First-principles data

1. Au4GaPb (space group R3), at 12 GPa: RPBE electronic density of states near the Fermi level (within about 0.2 eV) 0.291 states/eV per atom
2. rocksalt HfN, at 20 GPa: PBE electronic density of states near the Fermi level (within about 0.2 eV) 0.291 states/eV per atom, mean carrier speed at the Fermi energy 11.23 10⁵ m/s